Computed values

Formula, System, Method, Remark, Mean polar displacement of Ti along a [Å], Mean polar displacement of Ti along b [Å], Mean polar displacement of Ti along c [Å]
"(La, Sc) co-doped Ruddlesden-Popper Sr₄Ti₃O₁₀ (2 La on Sr sites and 2 Sc on Ti sites per 2 formula units)", "lowest arrangement found, stress-free, space group P1, the ideal Ruddlesden-Popper cell's axes a ≤ b", r²SCAN+rVV10, not checked against measurements; the Ruddlesden-Popper cell can't hold tilts that may lower it; includes local shifts around the defects, 0.010, 0.012, 0.026